Computed values

Crystal  Symmetry  System  Functional  Remark  γ_surf [J/m²]  observed
BaZrTeO6(0001) surface  P-31c  -  DFT-r2SCAN  may be polar  1.70  -
BiSbS3(301) surface  Pnma  -  r2SCAN+D4  -  0.31  -
CaSmGa(11-24) surface  P63/mmc  -  DFT-r2SCAN  -  0.92  -
Ta2NiSi2  C2/m  (11-2) surface, no spin  DFT-r2SCAN  -  2.43  -
thortveitite-type Cd2V2O7(111) surface  -  -  DFT-r2SCAN  -  0.67  -
RbSbF5(11-1) surface  P1  -  r2SCAN+rVV10  -  0.28  -
La3O3Se(20-1) surface  C2/m  -  DFT-r2SCAN  perhaps lowered by a distortion  0.68  -
ZnMnFe4O8(100) surface  F-43m  -  DFT-r2SCAN  may be polar  1.24  -
VO(201) surface  Pmmn  -  DFT-r2SCAN  -  1.91  -
Fe8Co2Ga(10-1) surface  C2/m  -  DFT-r2SCAN  -  2.29  -
NiCdBi(111) surface  F-43m  NM calculation  RPBE  -  0.48  -
alpha-Ta(110) surface  -  -  r2SCAN+rVV10  -  2.87  Ta (bcc, Im-3m): mean surface energy 2.8 J/m²